Computed values

crystal	space group	functional	result
Ba₄Ta₂O₉	C2/c, no. 15	r²SCAN shifted to the HSE06 gap	direct absorption onset at α = 1 μm⁻¹ 5.31 eV; computed absorption onset energy minus bandgap 0.34 eV; direct absorption onset at α = 10 μm⁻¹ 5.63 eV; α_direct at λ = 589 nm 0.00 per μm; ideal PCE at 0.5 μm absorber thickness (direct transitions only) 0.0 %
CaZrTiIr₂	I4̄m2, no. 119	r2SCAN meta-GGA	Ca-3d N(EF) per eV per Ca atom 0.38; Zr-4d N(EF) per eV per Zr atom 0.93; Ti-3d N(EF) per eV per Ti atom 1.31; Ir-5d N(EF) per eV per Ir atom 0.20